Lu7InNb8O31 (P1, No. 1) / r2SCAN / density 7.52 g/cm3 / cohesive energy (E_coh) 6.92 eV/atom
W4NiSi8P16 (R3m, No. 160) / r2SCAN+rVV10 / shear elastic modulus 50 GPa / Young's modulus E 125 GPa
Ba2Ca3C3P2 (Pnma, No. 62) / r2SCAN / net spin moment 0.00 μ_B/atom
ScHf3N5 (Cm), interstitial He / r2SCAN (remark: in a cell of 18 atoms) / binding energy for single-He insertion -0.73 eV / volume occupied by a single inserted He atom 1.7 Å³
CaMn(CO3)2 (R-3) / r2SCAN+U / bulk modulus 96 GPa
Be2SnSiSbAs3 (P222_1, No. 17) / HSE06 / computed band gap Eg 1.07 eV
LiNb8B3O8 (P-3m1, No. 164), face: (0 0 1) / r2SCAN, with faces that a learned potential relaxed and DFT didn't / E_f (5 nm NP, from slabs relaxed by MLIP, not DFT) -1.688 eV/atom
TlInCl2 (P2_13, No. 198) / r2SCAN+rVV10 / density 5.61 g/cm3 / decomposition energy (negative if stable) 33 meV atom⁻¹ / cohesive energy (E_coh) 3.00 eV/atom
Li2BiSbO6 (P2/c) / HSE06 / computed band gap Eg 2.89 eV
HfNiPd (110) surface (P4/nmm, No. 129), nonmagnetic calculation / r2SCAN / work function Φ 4.13 eV
CaZn2MnN16H32Cl8 (P2/m) / r2SCAN+rVV10 / density 2.19 g/cm3 / decomposition energy (negative if stable) 155 meV atom⁻¹
Ni3GeB (Im-3, No. 204) / r2SCAN / formation energy from the elements -0.08 eV/atom
TlGaO2 (P4_12_12, No. 92) / r2SCANh / computed band gap Eg 3.61 eV
WBe3 (P-3m1) / r2SCAN / atomic volume 9.9 Å3/atom
LiAsTeO6 (R3) / r2SCAN / computed minimum direct band gap 2.08 eV
Fe2Ga (P6_222, No. 180) / r2SCAN / shear elastic modulus 51 GPa / Young's modulus E 137 GPa